DFT results

wurtzite AlN in P63mc, hexagonal, Se_{N}, charge 0, spin 1/2, about Cs symmetry, nucleus: Al with 4 N at 1.90 to 1.92 Å and 1 Al at 2.64 Å, 2.64 Å from the atom with the most spin, mean of 2 alike by HSE06 -> quadrupole coupling constant C_Q(²⁷Al) 2.23 MHz, η_EFG 0.23, atomic spin population (Voronoi partitioning) 0.112 electrons, site-projected net spin of s character (PAW sphere) 0.002 electrons, p contribution to the site's PAW-sphere spin magnetisation 0.016 electrons, integrated d spin density inside the atomic PAW sphere 0.015 electrons